{"formula": "coincidence interface of Ru(0001) with Ti-terminated TiN(111)", "case": "domain-matched at 16:13 surface unit cells, 13.9° twist, TiN carrying strains of 0.3% and 0.3%", "xc": "r2SCAN meta-GGA", "remark": "an idealized interface", "shortest Ru-N distance across the interface [Å]": 3.45, "shortest Ru-Ti distance across the interface [Å]": 2.41}